DFT results

Task: estimate the r2SCAN+rVV10 result for a free-standing HfO2 slab (parent phase: tetragonal P42/nmc, orientation: (100), cation layers: 8) (top and bottom surfaces each with 3 additional O bonded as peroxide per 37 Å² in-plane cell, indices in the 3.6 × 3.6 × 5.2 Å basis) (remark: not checked against measurements; it may have no barrier to the lower form; only metastable).
Answer: mean bond length of O bound to 3 cations (at the face with the lower vacuum level) 2.06 Å, mean Bader charge of O bound to 3 cations (at the face with the lower vacuum level) -1.28 e, mean bond length of peroxide O bound to 1 cation (at the face with the lower vacuum level) 2.01 Å, mean Bader charge of peroxide O bound to 1 cation (at the face with the lower vacuum level) -0.55 e, mean bond length of peroxide O bound to 2 cations (at the face with the lower vacuum level) 2.19 Å and mean Bader charge of peroxide O bound to 2 cations (at the face with the lower vacuum level) -0.66 e

Q: What does r2SCAN+rVV10 give for a free-standing (001) film of 6 cation layers cut from monoclinic (P21/c) Hf0.5Zr0.5O2 (Hf and Zr in alternate planes, with 2 × (O added as a peroxide) on each face per 27 Å² cell) (remark: not checked against measurements)?
A: The mean bond length of O bound to 3 cations (at the face with the higher vacuum level) is 2.06 Å, the mean Bader charge of O bound to 3 cations (at the face with the higher vacuum level) is -1.28 e, the mean bond length of O bound to 4 cations (at the face with the higher vacuum level) is 2.24 Å, the mean Bader charge of O bound to 4 cations (at the face with the higher vacuum level) is -1.37 e, the mean bond length of peroxide O bound to 1 cation (at the face with the higher vacuum level) is 2.02 Å and the mean Bader charge of peroxide O bound to 1 cation (at the face with the higher vacuum level) is -0.52 e.

Q: What does r2SCAN+rVV10 give for a Pca2_1 ZrO2 (011) slab in vacuum (16 cation layers) (polar axis along c, clean surfaces, labeled by the as-cut polarization) (remark: not checked against measurements; the film left that phase as it relaxed, and what it became depends on the search)?
A: The mean bond length of O bound to 3 cations (at the polarization's positive face) is 2.16 Å and the mean Bader charge of O bound to 3 cations (at the polarization's positive face) is -1.32 e.